DFT results

Compound, System, Functional, Remark, C 1s CLS (reference: C bonded to 3 H and Al in AlMe2(OiPr) gas) [eV]
amorphous SiO₂ with 4.1 Si-CH₃ groups/nm², "C atom (bonded to 3 H and Al; one of 2 alike) of intact adsorbed AlMe2(OiPr), surface coverage 0.69 nm⁻²", HSE06 ΔSCF on r2SCAN+rVV10 geometries, "not checked against measurements; one small patch, and a learned potential made the glass", -1.54